First-principles data

| Crystal | Space group | System | lab value | Theory | Remark | Result |
|---|---|---|---|---|---|---|
| dhcp Al | P63/mmc | +2% biaxial strain in the (0001) plane | - | r2SCAN | without LO-TO splitting | highest phonon wavenumber at q = 0 (without LO–TO splitting) 350 cm⁻¹ |
| Zn₂SSe | P3m1, No. 156 | +1% biaxial strain in the (11-20) plane | - | r2SCAN | - | calculated min. direct gap 1.893 eV |
| NaAuBr₂ | R3̄m, No. 166 | on the lattice of AgAuBr2 | - | r2SCAN | - | electron band mass 0.27 mₑ |
| wurtzite InSb | - | - | InSb (zincblende, F-43m): bulk modulus = 47 GPa | PBE | - | bulk elastic modulus 36 GPa |